## Bi2Te2S [R-3m]
the single-layer tool (HSE06, on r²SCAN+D3's structure) results
HSE06 energy gap of a single layer in vacuum: 1.43 eV